Calculated properties

Compound & Space group & System & Theory & Remark & Result \\
\hline
orthorhombic ordered ZnS0.2Se0.4Te0.4 & Imm2 & - & PET-OMAD-S+D3(BJ) (machine-learned potential) & without LO-TO splitting & highest zone-center phonon 290 cm-1 \\
cubic ordered Sn0.375Si0.625 & P-43m & - & DFT (PBE) & - & Poisson's ratio (Hill average) 0.229; Vickers hardness (empirical estimate) 6.284 GPa; longitudinal speed of sound in a polycrystal 5.442 km/s; transverse speed of sound in a polycrystal 3.227 km/s; elastic Debye temperature 360.1 K; hole mass (harmonic mean over directions) 0.156 m_e \\
cubic LiAg7 & Fm-3m & ε_[110] = +1.6%, uniaxial & DFT (r2SCAN) & - & calculated band gap 0.00 eV \\
tetragonal CaPbTi2O6 & P4mm & at a pressure of 10 GPa & DFT (PBE) & without LO-TO splitting & highest zone-center phonon 830 cm-1 \\